Within rev-vdW-DF2, SnNb7 (I4/mmm, No. 139) is found to have a calculated band gap of 0.00 eV.
Within HSE06 hybrid DFT, ZnBeSeTe (R3m, No. 160) is found to have a calculated band gap of 2.44 eV.
Mn2PdGaN (P4/mmm, No. 123) (at the lattice parameters of FePdMn2N) was studied in HSE06 hybrid DFT, where its calculated band gap equals 0.00 eV.
Within DFT-LDA, C4H24Cl2N8NiO8Te4 (P-1, No. 2) is found to have a calculated band gap of 0.00 eV.